Simulation summary

* gas-phase silylation reaction SiBr4 + Si2Cl6 → SiBr3SiCl3 + SiBrCl3: ωB97M-V//ωB97X-D3(BJ) (remark: not checked against measurements) reaction enthalpy ΔHr (298 K) -7.5 kJ/mol, ΔG of reaction at 100 °C and 1 bar -12.5 kJ/mol, ΔG of reaction at 200 °C and 1 bar -13.8 kJ/mol, ΔG of reaction at 300 °C and 1 bar -15.2 kJ/mol, ΔG of reaction at 400 °C and 1 bar -16.5 kJ/mol
* ZrSi2 (zirconium disilicide) (Cmcm), C–vacancy defect pair (C_i–V_Zr): LAK + defect scattering theory (remark: not checked against measurements) Δρ0,avg/c in the dilute limit 83.9 μΩ cm per at.%
* ZnInGaO4 (indium gallium zinc oxide) (R3m), substitutional Sr on the In site (SrIn), ordered model, charge -1: HSE06 (remark: its small supercell probably lowers the symmetry) distance between Sr and its 6 nearest O neighbours 2.41 Å, harmonic strontium–oxygen stretch constant for the 6 closest oxygen atoms 3.5 eV/Å²
* (101)-oriented alpha-cristobalite SiO2 with 4.9 Q3 Si-OH surface sites per nm², loss peak (mostly the O-H stretch of hydrogen-bonded OH bonded to Si) in the infrared difference spectrum (after less before, reacting groups only, field normal to the surface, 20 cm-1 line width) of the step O-Ru(C5H5)* + HCOOH → O-Ru(O2CH)* + CpH (earlier: RuCp2 binds at O-H and loses Cp as CpH), 1.6 nm² cell: r²SCAN+rVV10 (remark: such values missed their lab check in r2SCAN+rVV10; the product may have lower forms) vibrational frequency in the harmonic approximation 3530 1/cm
* amorphous indium zinc oxide with an atomic In:Zn ratio of 2:1, O atom (bonded to 3 In; 3.41 Å from the defect) at interstitial H (charge -1; as H on metal; nearest metals In at 1.8 Å, In at 1.9 Å, In at 3.0 Å, In at 3.4 Å and Zn at 3.7 Å): r²SCAN (remark: such values missed their lab check; a learned potential made the glass; usually not the lowest form at this charge; includes a lasting rearrangement of the glass) C_Q(¹⁷O) 6.17 MHz, electric field gradient asymmetry parameter 0.31
* bare, unpassivated (001) surface of the C54 polymorph of TiSi2, surface Ti atom (bonded to H and 8 Si, and to Si of the adsorbate; level with the adsorbate-free surface's top heavy atom; one of 2 alike) beside intact adsorbed SiH3, coverage 0.64 per nm²: r²SCAN ΔSCF on r²SCAN+rVV10 geometries (remark: its lab check passed, but had no case like this; the thin slab distorts; the surface is metastable, as it has a lower form) Ti 2p3/2 core-level shift with respect to the substrate line 0.56 eV, Ti 2p3/2 core-level shift excluding final-state screening, relative to the same line of the substrate 0.89 eV, core-hole screening contribution to the Ti 2p3/2 BE shift relative to the substrate signal -0.33 eV
* Cu2O (Pn-3m), N on O's site next to a vacancy of O, charge 0, Cs but nearly C2v symmetry, local vibrational mode: the 3rd highest of 3: r²SCAN (remark: may lie within the host's longitudinal optical band) kinetic energy distribution (KED) fraction for the N atom in the defect 0.74, kinetic energy fraction of the mode localized on the larger contributor of the 2 Cu neighbors at 1.81 Å from the defect N 0.11, lower of the kinetic energy distribution (KED) fractions for the 2 copper atoms 1.81 Å from the defect's nitrogen 0.06, vibration angle of the defect's N atom from a ⟨110⟩ direction 9 deg
* Br_ad on the Al-terminated Al3Ti(110) slab already bearing 5.7 Al(CH3) adsorbates per nm², 1.4 nm² cell: optB88-vdW//rev-vdW-DF2 (remark: the same calculation in rev-vdW-DF2 missed its lab check on clean surfaces; an adsorbed state may be short-lived; the layer has a lower arrangement that the search missed; the search may have missed a lower arrangement of the layer) Ead (negative = bound) -3.36 eV, ΔΔE_ads vs. clean surface (positive = weaker binding) -0.13 eV